Calculated properties

compound; symmetry; case; functional; result
L10 NiCu; P4/mmm, no. 123; -; DFT-r2SCAN; magnetic moment per atom 0.18 Bohr magnetons per atom
AgIn2AsTe2; I-4m2, no. 119; -; r²SCAN+rVV10; "r2SCAN phonon thermal conductivity in the a direction at 300 K from Boltzmann transport theory 2.30 W m-1 K-1; r2SCAN lattice thermal conductivity κ_L in the b direction at 300 K from the phonon Boltzmann equation 2.30 W m-1 K-1; c-axis lattice thermal conductivity at 300 K from the Boltzmann transport equation with r2SCAN 1.26 W m-1 K-1; MFP below which phonons contribute 50% of κ_lat at 300 K (r²SCAN, BTE) 19.2 nm; isotope-pure κ_ph at T = 300 K, averaged over directions (BTE, r2SCAN) 1.96 W m-1 K-1; relative weight of four-phonon processes in the scattering of heat-conducting phonons at 300 K (r2SCAN Boltzmann transport) 30.2 %"
Y2SiTe; R-3m; temperature: 300, mass of: Te, mass: 32.0; Boltzmann equation in r²SCAN, with Te's mass set to 32; "mean fractional linewidth ⟨Γ/ω⟩ at T = 300 K from the phonon BTE (r2SCAN, one element assigned a different mass) 0.57 %; share of κ_lat due to interband phonon tunnelling at 300 K (r2SCAN, Boltzmann equation, mass substitution on one element) 0.44 %; Γ_4ph/Γ_total of heat-carrying phonons at 300 K (r2SCAN, BTE, mass of one element changed) 8.7 %; κ-weighted median phonon MFP at 300 K with mass substitution on one element (Boltzmann transport, r2SCAN meta-GGA) 52.6 nm"
CaBi2; Cmcm; -; DFT-PBEsol; magnetic moment per atom 0.00 Bohr magnetons per atom